First-principles data

Formula, Symmetry, Functional, Remark, Enthalpy of mixing ΔH_mix from the P4/mmm end members Ti₂CoPd and Ti₂NiPd [meV/atom]
Ti6Co2NiPd3, Cmmm, EAM (force field), doubtful: the cell and its end members may not have kept one structure, 0.441